compound, space group, case, theory, E_strain [meV/atom], ⟨σ_∥⟩ (tension positive) [GPa]
K2LiAlH6, Fm-3m, +1.6% biaxial strain in the (001) plane, PET-OMat-S (machine-learned potential), 0.885, 0.696